Computed values

According to MACE-MPA-0 (machine-learned potential), the point defect V_{Ag}× (next to 8 Ag, 2 Al and 2 Cu) in Ag₇Cu₆Al (Pm) (relative to the pure elements, supercell of 28 atoms) has an energy of formation of 0.62 eV.
According to GGA-PBE, the point defect V_{Fe}× in CsCl-type FeTi (32-atom supercell, Ti-rich conditions) (remark: doubtful: it includes the strain energy of another functional's geometry) has an energy of formation of 0.73 eV.
At the GGA-PBE level, the point defect V_{Ge}× (site 2 of 2) in GeSi₂N₄ (Pm) (relative to the pure elements, supercell of 28 atoms) (remark: doubtful: it includes the strain energy of another functional's geometry) shows an energy of formation of 8.09 eV.
According to MACE-MPA-0 (machine-learned potential), the point defect V_{O}× (next to 1 Nb and 1 Ti) in Ba₂NbTiO₆ (P4/mmm) (relative to the pure elements, supercell of 30 atoms) has an energy of formation of 5.88 eV.
At the PBEsol+D3(BJ) level, a neutral P vacancy (site 3 of 3) in GaAl3P3As (Pmm2) (32-atom cell, from the pure elements) (remark: doubtful: it includes the strain energy of another functional's geometry) shows an energy of formation of 4.11 eV.
According to PBE+D3(BJ), the point defect V_{Ga}× (site 5 of 8) in ordered GaSe₀.₈₇₅S₀.₁₂₅ (P3m1) (relative to the pure elements, supercell of 48 atoms) has an energy of formation of 2.58 eV.
At the GGA-PBE level, the point defect V_{S}× (site 2 of 4) in Cd₃Zn₂S₄Se (Cm) (relative to the pure elements, supercell of 30 atoms) shows an energy of formation of 2.89 eV.
At the LDA level, the point defect Cuᵢ× in Sb₄SSeTe₄ (P1) (relative to the pure elements, supercell of 30 atoms) (remark: doubtful: it includes the strain energy of another functional's geometry) shows an energy of formation of 1.11 eV.
According to r²SCAN, the point defect Pbᵢ× in Pb₂Bi₂Te₅ (P-3m1) (relative to the pure elements, supercell of 36 atoms) (remark: doubtful: it includes the strain energy of another functional's geometry) has an energy of formation of 0.34 eV.
According to GGA-PBE, a neutral Se-on-Hg antisite (next to 3 S and 1 Se) in Hg2Zn2S3Se (P3m1) (32-atom cell, from the pure elements) (remark: doubtful: it includes the strain energy of another functional's geometry) has an energy of formation of 2.10 eV.
According to GGA-PBEsol, a neutral B interstitial in Pd3Ru (P63/mmc) (24-atom cell, Ru-rich) has an energy of formation of -0.50 eV.
At the LDA level, the point defect Ca_{Hf}× in CaMgHf₂P₄ (P4/mmm) (relative to the pure elements, supercell of 64 atoms) (remark: doubtful: it includes the strain energy of another functional's geometry) shows an energy of formation of 0.43 eV.
At the rev-vdW-DF2 level, the point defect P_{Au}× (3-fold site) in Au₂PbP₂ (Cmcm) (relative to the pure elements, supercell of 30 atoms) (remark: doubtful: it includes the strain energy of another functional's geometry) shows an energy of formation of 0.98 eV.
At the GGA-PBEsol level, the point defect V_{N}× in HfZrCN (P4/mmm) (relative to the pure elements, supercell of 32 atoms) shows an energy of formation of 3.79 eV.
According to PET-OMat-S (machine-learned potential), the point defect Cuᵢ× in B4 MgSe (36-atom supercell, Mg-rich conditions) has an energy of formation of 2.00 eV.
At the MACE-MPA-0 (machine-learned potential) level, the point defect Sc_{Y}× (7-fold site) in Sc₄Y₂O₉ (R3) (relative to the pure elements, supercell of 60 atoms) shows an energy of formation of 0.23 eV.
At the EAM (force field) level, a neutral vanadium self-interstitial in V (Im-3m) (relative to the pure elements, supercell of 32 atoms) shows an energy of formation of 4.10 eV.
At the rSCAN level, the point defect V_{Tl}× in Cu₂TlTe₂ (I4/mmm) (relative to the pure elements, supercell of 25 atoms) (remark: doubtful: it includes the strain energy of another functional's geometry) shows an energy of formation of 0.41 eV.
At the PBE+D3 level, the point defect V_{C}× (site 4 of 6) in GeSi₅C₆ (P3m1) (relative to the pure elements, supercell of 48 atoms) (remark: doubtful: it includes the strain energy of another functional's geometry) shows an energy of formation of 4.18 eV.
At the AM05 level, a neutral Ge vacancy (next to 2 Ge and 2 Si) in Ge3Si (P-4m2) (32-atom cell, Ge-rich) (remark: doubtful: it includes the strain energy of another functional's geometry) shows an energy of formation of 3.06 eV.
At the GGA-PBE level, the point defect Hgᵢ× in CsHg₂ (Fd-3m) (24-atom supercell, Hg-rich conditions) shows an energy of formation of -0.13 eV.
According to MACE-MPA-0 (machine-learned potential), the point defect V_{O}× (site 1 of 2) in ScSi₂TaO₈ (I-4m2) (relative to the pure elements, supercell of 36 atoms) has an energy of formation of 5.65 eV.
According to PET-OMAD-S (machine-learned potential), the point defect Al_{As}× (site 4 of 4) in ordered In₀.₇₅Al₀.₂₅As (R3m) (relative to the pure elements, supercell of 32 atoms) has an energy of formation of 2.16 eV.
According to GGA-PBEsol, the point defect V_{Si}× (next to 1 Si and 3 Sn) in ordered Sn₀.₂₅Si₀.₇₅ (P3m1) (36-atom supercell, Si-rich conditions) (remark: doubtful) has an energy of formation of 0.76 eV.
According to r²SCAN, the point defect Si_{Ge}× (site 2 of 2) in Si₂CGe (P3m1) (relative to the pure elements, supercell of 32 atoms) has an energy of formation of -0.27 eV.
According to SevenNet-0 (machine-learned potential), a neutral Nb-on-P antisite in NbP (I41md) (under +1% of biaxial strain in the (001) plane, 36-atom cell, P-rich) has an energy of formation of 5.53 eV.
According to LDA, the point defect P_{B}× (next to 5 B and 1 P) in B₆P (R-3m) (28-atom supercell, P-rich conditions) (remark: doubtful: it includes the strain energy of another functional's geometry) has an energy of formation of 4.50 eV.
According to MACE-MPA-0 (machine-learned potential), the point defect Cᵢ× in δ-WN (36-atom supercell, W-rich conditions) has an energy of formation of 4.70 eV.
According to GGA-PBE, a neutral Ga-on-P antisite (site 2 of 3) in Ga6P3As2Sb (P3m1) (36-atom cell, from the pure elements) has an energy of formation of 1.74 eV.
According to r²SCAN, the point defect V_{Ru}× (site 2 of 3) in Ru₃Ir₅ (Amm2) (32-atom supercell, Ir-rich conditions) has an energy of formation of 1.66 eV.
At the r²SCAN level, the point defect V_{Ga}× in AlInGaPSb₂ (P2₁) (relative to the pure elements, supercell of 24 atoms) (remark: doubtful) shows an energy of formation of 2.62 eV.
At the GGA-PBEsol level, a neutral O vacancy (site 7 of 8) in HfZr2TiO8 (Cm) (36-atom cell, from the pure elements) shows an energy of formation of 6.08 eV.